Calculated properties

- Cs2AuH5 in I4mm: PBEsol mean atomic volume 22.2 Å3/atom
- Co2MgCaSi2 in P-3m1, 6 GPa: PBEsol+DMFT largest paramagnetic-state d-shell local moment at long times 0.170 μB, maximum instantaneous local moment of a d shell 1.321 μB, quasi-particle mass in units of the bare band mass 1.308
- VSrF6 in R-3m, AFM, alternating (0001) planes: PBEsol largest atomic spin magnetic moment 0.919 μB, energy difference E − EFM (reference initialized as FM) 14.93 meV per V atom
- Fe3Ge in Fm-3m: PBEsol+DMFT largest paramagnetic-state d-shell local moment at long times 2.357 μB, maximum instantaneous local moment of a d shell 2.612 μB
- ZrRuSi in Pnma: r²SCAN+SOC (remark: doubtful: it includes the strain energy of another functional's geometry) ΔHf -0.99 eV per atom
- GaIn4P5 in I-4: PET-OMat-S (machine-learned potential) C44 45.15 GPa, ν (Hill average) 0.266, calculated Vickers hardness (empirical relation) 5.148 GPa, polycrystalline P-wave velocity 4.871 km/s, transverse elastic wave velocity in the polycrystal 2.751 km/s, elastic Debye temperature θD 310.7 K
- Zr3SrBaO8 in Cm: PBEsol electron effective mass m* 1.53 m0
- Mn4GeTe5 in R-3m: PBEsol (remark: not the ground state; without LO-TO splitting) highest Γ-point phonon frequency 174 cm^-1